[ωB97X-D3(BJ)] protolytic elimination of HF from WOF₃I + HI to form WOF₂I₂ in the gas phase: r(W–I) for the bond formed in the first product = 2.62 angstrom, W–I Mayer bond order in the first product (new bond) = 1.09, Hirshfeld partial charge on the W atom of the first product = 0.71 e, r_H–F (new bond in product 2) = 0.93 angstrom, Mayer bond order (MBO) of the newly formed H–F bond in the second product = 0.97